* Zn₄Sn₂O₇(O₃) [Imm2, No. 44]: r2SCAN formation energy per atom -1.21 eV per atom
* BaSnSb₂ [I4/mcm, No. 140]: r2SCAN+rVV10 formation energy per atom -0.67 eV per atom